First-principles data

r2SCAN with half a core hole predicts that an O atom (neighbours Ga at 1.87 Å (which has 4 O), Ga at 2.02 Å (5 O), In at 2.27 Å (6 O), In at 2.45 Å (6 O)) in amorphous InGaZnO₄ (a-InGaZnO₄) (pristine structure from quench run 4, 1 eV line broadening, absolute energy scale set by the measured peak of ZnO) (remark: such values missed their lab check; a learned potential made the glass) has a leading-edge position of the O K-edge XAS at σ_abs = 0.25 Mb of 532.29 eV, a spectral centroid E_c of the oxygen K-edge absorption in the range 528 to 548 eV of 538.87 eV, an E_peak (O K-edge XAS, peak 1 of 2) of 534.8 eV and an O K-edge XAS peak position (peak 2 of 2) of 538.9 eV.
RPBE on rescaled r2SCAN geometries gives an isolated [101̄0] wire in vacuum, 1.19 nm in diameter, of WC (No. 187) (54 atoms/cell, cell formula W₂₇C₂₇) (remark: this method missed its lab check on elements' work functions) a work function of 4.27 eV.
optB88-vdW//rev-vdW-DF2 gives adsorbed PO on Al-terminated Al₃Ta(110) (remark: the same calculation in rev-vdW-DF2 missed its lab check) a formation energy referenced to gas-phase H₂O, PH₃ and H₂ of -1.11 eV.
HSE predicts that B on Ge's site next to a vacancy of Si in zinc-blende SiGe (F-43m) (an ordered alloy, charge -1, spin 1, about C3v symmetry, nucleus: Si with 4 Ge at 2.40 to 2.42 Å, 2.42 Å from the atom with the most spin, mean of 3 alike) (remark: the ground state is unsure; the isotropic part lacks core polarization) has a ²⁹Si a_iso of -3.32 MHz and an anisotropic ²⁹Si hyperfine constant b (A∥ = a + 2b) of -1.16 MHz.
r2SCAN-D4//ωB97X-D3(BJ) gives the gas-phase dissociative electron attachment e⁻ + In(acac) → In + acac⁻ (acac: acetylacetonato) (remark: not checked against measurements) a thermodynamic energy threshold E_thr at 0 K of 1.16 eV.
LAK on r2SCAN geometries gives an O atom (of a hydroxyl; neighbours In at 2.14 Å (which has 6 O), In at 2.34 Å (6 O), In at 2.43 Å (5 O); H at 0.969 Å; 0.97 Å from the defect) at interstitial H (charge +1; as a hydroxyl; nearest metals In at 2.5 Å, In at 2.8 Å, In at 2.9 Å, In at 3.1 Å and In at 3.1 Å) in a-InGaZnO (In:Ga:Zn = 3:1:1) (remark: such values missed their lab check; a learned potential made the glass) a ¹⁷O quadrupolar coupling constant C_Q of -6.12 MHz and an EFG tensor asymmetry of 0.69.
scalar-relativistic r2SCAN gives an isolated He⁰–Na⁰ atom pair (state: lowest found, ratio: interaction energy / unscreened nuclear repulsion energy) (remark: not checked against measurements) an interatomic screening function at 2 Å separation of 0.00208, an interatomic screening function at 2.2 Å separation of 0.00162, an interatomic screening function at 2.4 Å separation of 0.00131, an interatomic screening function at 2.6 Å separation of 0.00107, an interatomic screening function at 2.8 Å separation of 0.000863 and an interatomic screening function at 3 Å separation of 0.000680.
optB88-vdW//r2SCAN+rVV10 gives the reaction Mo(CO)6 → Mo(CO)5* + CO at a full inhibitor layer of butyltrihydroxysilane (bound by Si(nBu)(OH)3 + NH2* → SiC4H11O3* + NH3; 3.4 per nm²), less one molecule per cell, on amorphous Si3N4 with 4.3 NH2 and 4.3 NH per nm² (1.16 nm² cell) (remark: not checked against measurements; from a constrained structure, not a true saddle; its edge-sharing tetrahedra may be unusually reactive; one patch of a glass that a learned potential made; the reference layer relaxed to a lower form; the slab has a lower form) a transition-state energy relative to the separated reactants of 0.53 eV, a transition-state energy relative to the adsorbed state of 1.64 eV and an inhibitor-induced shift in transition-state energy (inhibited minus uninhibited surface, each at its best site) of 0.11 eV.
r2SCAN + Boltzmann transport with electron-phonon scattering predicts that BaSi (No. 63) (axis convention c < a < b) (remark: this method missed its lab check) has a phonon-limited electrical resistivity along a at 295 K of 124 μΩ·cm, a phonon-limited electrical resistivity along b at 295 K of 167 μΩ·cm, a phonon-limited electrical resistivity along c at 295 K of 34.2 μΩ·cm, a 295 K lattice-scattering resistivity ρ_ph (harmonic mean over the three principal axes) of 69.3 μΩ·cm and an EMFP at 295 K (ρλ product / phonon-limited resistivity) of 9.63 nm.
r2SCAN with semicore states predicts that an In atom (bonded to 6 O at 2.12 to 2.42 Å) in a-InGaZnO (In:Ga:Zn = 10:1:1) (defect-free quenched configuration #4) (remark: such values missed their lab check, which had only other elements; a learned potential made the glass) has a ¹¹⁵In C_Q of 193 MHz.
PBEsol on r2SCAN+rVV10 geometries gives a freestanding HfO₂ membrane with (100) faces and 3 cation layers, derived from the tetragonal P42/nmc polymorph (pristine surface, indexed using lattice parameters 3.6, 3.6 and 5.2 Å) (remark: not checked against measurements) a ΔE_bulk of the parent phase relative to the m-phase (P21/c) of 134.8 meV per cation.
ωB97M-V/C-PCM//B3LYP-D4 gives the aqueous cleavage of the Ge-Si bond of GeH(SiH3)F-SiH3 (a cluster model of SiGe) by F⁻ (3 further explicit waters, etchant at 1 mol/L, an alternative to the lowest path found, direct path with no adduct) (remark: this method missed its lab check; rough, as a constrained structure stands in for a saddle; ωB97M-V's barriers for Ge and SiGe are far above those from measured etch rates) a Gibbs free energy barrier at 25 °C (largest rise from the reactants or any preceding minimum) of 135.7 kJ/mol.
HSE06 on r2SCAN+rVV10 geometries predicts that a van der Waals stack of 8 MoSe₂ monolayers in AbA BcB CaC AbA BcB CaC AbA BcB registry (stacking written from the bottom layer up, anion sites capitalized) (remark: not checked against measurements) has an average electrostatic potential at the atoms of layer 8 relative to those of layer 7 (layers numbered from the bottom) of -54.1 mV.
DD-r2SCAN predicts that the Hᵢ–Fᵢ pair in bixbyite In₂O₃ (No. 206) (ground-state configuration in each charge state) (remark: not checked against measurements) has a transition level ε(0/+1) measured from the VBM of 0.75 eV, a pressure coefficient of the (+1/0) transition level relative to the valence band maximum of -8 meV/GPa and a ∂(E_CBM − ε(+1/0))/∂P of 44 meV/GPa.
r2SCAN+rVV10 predicts that Cu single atom on pristine 1H-phase WS₂ monolayer, free-standing (adsorption minimum, periodically repeated 81-atom sheet) has a highest occupied eigenvalue aligned to the electrostatic vacuum potential on the atom's side of -4.30 eV and a LUMO level, with the atom-side vacuum level as zero of -3.98 eV.
r²SCAN predicts that an In atom (bonded to 5 O and 1 H; to 6 O without the defect; 1.98 Å from the defect) at an O vacancy holding one H (charge +1; as H on metal; the missing O was bonded to 2 In and 1 Ga; nearest metals Ga at 1.9 Å, In at 2.0 Å, In at 2.1 Å, Ga at 3.4 Å and In at 3.6 Å) in amorphous ternary oxide containing indium and gallium in a mole ratio of 2 to 1 (remark: not checked against measurements; a learned potential made the glass; without the cell's charged background, about 0.2 eV higher per unit of positive charge; with the core hole its sign may differ) has an initial-state In 1s core-level binding energy shift relative to the In average in the defect-free film of -0.26 eV and a ΔE_B(In 1s, initial state) with respect to the same site in the defect-free cell of 0.32 eV.
B2GP-PLYP-D3(BJ)//ωB97X-D3(BJ) gives Br atom loss from gaseous GaClBr to form GaCl (remark: not checked against measurements) a bond strength (BDE, 0 K) of 1.51 eV.
r2SCAN+rVV10//rev-vdW-DF2 predicts that the reaction Al(N(CH3)2)2Br* → Al(N(CH3)2)Br* + N(CH3)2* on Al/Sc-terminated Al3Sc(111) (remark: this method puts whole depositions too far uphill) has a reaction energy with each species adsorbed separately of 0.16 eV.
optB88-vdW//r2SCAN+rVV10 predicts that the reaction RuO4 → RuO4* (between the inhibitors) at a full inhibitor layer of butanoic acid (bound by nPrCOOH → C4H7O2* + ½ H2; 6.1 per nm²), less one molecule per cell, on pristine Cu(111) (lateral cell area: 1.48 nm²) (remark: not checked against measurements; the adsorbed precursor is ionized, so this holds only at about one per cell; the inhibitors move aside, over an unknown barrier; the top may be a constrained point on the way into the layer) has a transition-state energy relative to the adsorbed state of 0.25 eV.
LDA + Kubo-Greenwood on PBEsol geometries gives randomly placed Si vacancies in RuSi (Pm-3m) (6.1 per 100 lattice sites, or 12% of the Si sites, atoms at rest, averaged over directions) (remark: not checked against measurements) a ρ_0 of 33.8 μΩ·cm and a ρ_res/c (c = defect concentration) of 5.5 μΩ cm per % of sites.
transition-state theory on r2SCAN+rVV10 (no better than guessing on published processes) gives the initial uptake of bis(ethylcyclopentadienyl)ruthenium after the inhibitor 1,2-ethanedithiol (100 Pa; a layer with a one-molecule gap in each cell wherever it stays) on clean Ru(0001) vs. SiOCH modelled as methylated a-SiO₂ with 2.8 Si-CH₃/nm² and 1.4 OH/nm² (gas-phase precursor at a pressure of 10 Pa) (remark: this method missed its lab check on sticking probabilities; first steps on ideal surfaces, not a film's selectivity; one patch of a glass that a learned potential made; the slab may have a lower form; this approach missed its lab check on selectivity; uptake on Ru(0001) may be too high; uptake on SiOCH may be too high) a log10 of the ratio of the uptake rate on Ru(0001) to that on SiOCH at 250 °C of 18.6 and a log10 of the ratio of the uptake rate on Ru(0001) to that on SiOCH at 350 °C of 15.6.
GGA-PBEsol predicts that the loosely packed step along the [11̄00] direction on the (0001) facet of Ru (No. 194) (vicinal (1 1 2̄ 14), 9.4 Å terraces, step height 1 ML, no reconstruction, avg. of 2 alternating steps) has a decrease in step formation energy per step period upon structural relaxation of 209 meV, a number of missing neighbors within 3.15 Å per step period, in excess of those of the terraces of 4, a step-edge repeat length of 4.65 angstrom and a height difference between adjacent terraces of 2.12 angstrom.
DD-RSH-CAM gives the Wᵢ defect in ZnTe (remark: a lower state may be missing; this method missed its lab check on levels) a zero-phonon line for hole capture in charge state 0 of 1.69 eV, a Franck-Condon shift d_FC for capture of a hole by a center of charge 0 of 0.22 eV, a mean phonon energy E_ph for capture of a hole by the 0 charge state of 18 meV, a lower bound to the Huang-Rhys S factor for hole capture at a centre in charge state 0 of 12.2, a classical barrier ΔE_b for non-radiative hole capture in the 0 charge state of 2.49 eV and a luminescence band maximum for radiative capture of a hole by the defect with charge 0 of 1.47 eV.
B2GP-PLYP-D3(BJ)//ωB97X-D3(BJ) predicts that the gas-phase electron-impact dissociative ionization RhFCl₂ + e⁻ → F⁺ + RhCl₂ + 2e⁻ (remark: not checked against measurements) has a thermodynamic energy threshold E_thr at 0 K of 20.28 eV.